Simulation summary

Compound	Case	Method	Remark	Result
amorphous SiO2 surface bearing 1.4 free OH groups per square nanometer	etch step (*O)3Si(OH) + H2O(g) + H2O(g) → (*O)2Si(OH)2 + *OH + H2O(g) (H2O breaking the Si-O back bond, with a second H2O as the proton's relay), surface Si with pre-reaction bonds to O of 1.62, 1.63, 1.65 and 1.66 Å, of which the 1.66 Å one breaks, lateral cell area 1.45 nm²	r²SCAN+rVV10	one patch of a glass that a learned potential made; one site of one small amorphous model; the surface is metastable, as it has a lower form	highest occupied energy level of the slab relative to vacuum after the reaction step and removal of any gaseous product -8.04 eV; E_LUMO − E_vac of the slab (after the step, any gaseous product desorbed) -2.03 eV; outward dipole difference per cell, μ_final − μ_initial, between the surfaces after and before the step, with any gaseous product desorbed 0.00 e Å
Ge(100)-(2×1), with one Cl on each dimer atom	etch step (*Ge)2GeCl2 + HF(g) → (*Ge)GeCl2F + *GeH (HF breaking the Ge-Ge back bond; once the site has reacted with 1 Cl2), 1.28 nm² cell	r²SCAN+rVV10	includes the strain of a crowded layer; its k-points omit Γ, so the gap may be too wide	vacuum-aligned HOMO level of the starting slab -6.42 eV; slab conduction band minimum (CBM) including surface states, relative to vacuum, before reaction -5.13 eV
clean w-ZnO(10-10)	etch step *ZnBr + *O + HBr(g) → *ZnBr-Br + *O-H, where Br is shared with Zn (HBr splitting its H-Br bond; once the site has reacted with 1 HBr), supercell cross-section 1.34 nm²	r²SCAN+rVV10	-	vacuum-aligned HOMO level of the starting slab -6.03 eV; slab conduction band minimum (CBM) including surface states, relative to vacuum, before reaction -4.77 eV; change in the slab's outward dipole per simulation cell from the unreacted surface to the products before desorption -0.22 e Å
amorphous Si2N2O terminated with 1.7 NH2, 3.4 OH and 3.4 NH groups per nm²	etch step (*N)(*O)2Si(OH) + H2O(g) + H2O(g) → (*N)(*O)Si(OH)2 + *OH + H2O(g) (H2O breaking the Si-O back bond, with a second H2O as the proton's relay), surface Si with pre-reaction bonds to O of 1.62, 1.63 and 1.63 Å and to N of 1.71 Å, of which the 1.63 Å one breaks, lateral cell area 1.18 nm²	r²SCAN+rVV10	its edge-sharing tetrahedra may be unusually reactive; one patch of a glass that a learned potential made; one site of one small amorphous model; the surface is metastable, as it has a lower form	highest occupied energy level of the slab relative to vacuum after the reaction step and removal of any gaseous product -5.46 eV; E_LUMO − E_vac of the slab (after the step, any gaseous product desorbed) -1.09 eV; outward dipole difference per cell, μ_final − μ_initial, between the surfaces after and before the step, with any gaseous product desorbed 0.19 e Å
β-Si3N4(0001) with 6.0 NH2 and 6.0 NH per nm²	reaction N-Ti(NMe2)3* + NH3 + NH3 → N-Ti(NH2)(NMe2)2* + HNMe2 + NH3 (co-reactant's ligand exchange; following N-H* + Ti(NMe2)4 → N-Ti(NMe2)3* + HNMe2; the grafted Ti is bonded to one NH of the surface), 1.50 nm² cell	r²SCAN+rVV10	-	vacuum-referenced highest occupied level of the unreacted slab -4.21 eV; lowest unoccupied orbital energy of the unreacted slab on the vacuum scale -1.38 eV; slab HOMO energy vs. vacuum after reaction (any gas-phase product removed) -4.29 eV; E_LUMO of the reacted slab vs. vacuum (any gas-phase product removed) -1.20 eV
bare GaAs(110)	etch step *AsH + HF(g) → F (on 1 Ga) + *AsH-H (HF splitting its H-F bond; once the site has reacted with 1 HF), 1.35 nm² cell	r²SCAN+rVV10	its k-points omit Γ, so the gap may be too wide	vacuum-aligned HOMO level of the starting slab -5.75 eV; slab conduction band minimum (CBM) including surface states, relative to vacuum, before reaction -4.04 eV
hydroxylated rutile SnO2(110), with 4.7 terminal OH and 4.7 bridging OH per nm²	etch step *Sn + *OH + HF(g) + HF(g) → *Sn-F + HF(g) + H2O(g) (HF turning OH into H2O, with a second HF as the proton's relay), 1.29 nm² cell	r²SCAN+rVV10	sensitive to the slab's thickness	highest occupied energy level of the slab relative to vacuum after the reaction step and removal of any gaseous product -7.66 eV; E_LUMO − E_vac of the slab (after the step, any gaseous product desorbed) -5.40 eV; outward dipole difference per cell, μ_final − μ_initial, between the surfaces after and before the step, with any gaseous product desorbed -0.14 e Å
hydroxylated α-Al2O3(0001), with 15.3 bridging OH per nm²	reaction O-H* + (O)2TaCl3* → (O)3TaCl2* + HCl (later ligand exchange; following O-H* + TaCl5 → O-TaCl4* + HCl and then O-H* + O-TaCl4* → (O)2TaCl3* + HCl; the grafted Ta is bonded to two O and one OH of the surface), 1.37 nm² cell	r²SCAN+rVV10	-	vacuum-referenced highest occupied level of the unreacted slab -6.95 eV; lowest unoccupied orbital energy of the unreacted slab on the vacuum scale -3.16 eV; slab HOMO energy vs. vacuum after reaction (any gas-phase product removed) -6.91 eV; E_LUMO of the reacted slab vs. vacuum (any gas-phase product removed) -2.76 eV
AlN(10-10) surface with one OH on every surface Al atom and one H on every surface N atom	etch step *NH + HCl(g) → Cl (held as an anion, near the surface but with no covalent bond to it) + *NH-H (HCl splitting its H-Cl bond), supercell cross-section 0.93 nm²	r²SCAN+rVV10	the surface is metastable, as it has a lower form	vacuum-aligned HOMO level of the starting slab -6.95 eV; slab conduction band minimum (CBM) including surface states, relative to vacuum, before reaction -1.85 eV
Si(110) with a monolayer of H (one on each outermost Si atom)	etch step (*Si)(*SiH)SiBr2 + Br2(g) → (*SiH)SiBr3 + *SiBr (Br2 breaking the Si-Si back bond; once the site has reacted with 1 HBr), supercell cross-section 1.25 nm²	r²SCAN+rVV10	its k-points omit Γ, so the gap may be too wide	vacuum-aligned HOMO level of the starting slab -5.57 eV; slab conduction band minimum (CBM) including surface states, relative to vacuum, before reaction -3.58 eV
adsorbate-free hexagonal La2O3(0001)	etch step *LaBr2 + HBr(g) → *LaBr2-Br + H (on 1 O), where Br is shared with La (HBr splitting its H-Br bond; once the site has reacted with 2 HBr), supercell cross-section 1.20 nm²	r²SCAN+rVV10	-	vacuum-aligned HOMO level of the starting slab -6.53 eV; slab conduction band minimum (CBM) including surface states, relative to vacuum, before reaction -2.41 eV; change in the slab's outward dipole per simulation cell from the unreacted surface to the products before desorption -0.15 e Å
diamond(111), with one H on each top C atom	etch step (*C)3CH + HCl(g) → (*C)3CCl + H2(g) (HCl replacing H), 0.88 nm² cell	r²SCAN+rVV10	its k-points omit Γ, so the gap may be too wide	vacuum-aligned HOMO level of the starting slab -3.98 eV; slab conduction band minimum (CBM) including surface states, relative to vacuum, before reaction -0.59 eV; highest occupied energy level of the slab relative to vacuum after the reaction step and removal of any gaseous product -4.43 eV; E_LUMO − E_vac of the slab (after the step, any gaseous product desorbed) -0.96 eV